Task: estimate the HSE06 hybrid DFT result for Li2MnGeO4 (Pmn21).
Answer: theoretical electronic band gap 3.98 eV